Compound; Space group; Functional; Remark; Mixing energy relative to NaLiH4N2 and AgLiH4N2 in the Fdd2 structure [meV per atom]
Li2AgNaH8N4; C2; PBE; doubtful: it includes the strain energy of another functional's geometry; 2.759